Calculated properties

* thermal ALD of PtSi on Si-terminated PtSi(011) (axes b < a < c) from Pt(CH3)2(cod), then SiH2I2, doses: 10 Pa for 2 s then 100 Pa for 10 s, with 5 s purges, cod: 1,5-cyclooctadiene: a mean-field microkinetic model on RPBE//rev-vdW-DF2 (worse than guessing on published processes) (remark: this model missed its lab check; growth from the precursor alone may be false; the model has no sink for the precursor's carbon, so any that stays limits growth; some by-products' volatility is assumed; saturation is unsure, as dense layers rebuild the surface; no growth of PtSi, with solid C favoured; that may be false, as this functional puts deposition too far uphill; not yet steady) net Pt atom uptake per ALD cycle at 200 °C 0.00 atoms/nm², net Si atom uptake per ALD cycle at 200 °C 0.00 atoms/nm², net Pt atom uptake per ALD cycle at 300 °C 0.0059 atoms/nm², net Si atom uptake per ALD cycle at 300 °C 0.0070 atoms/nm²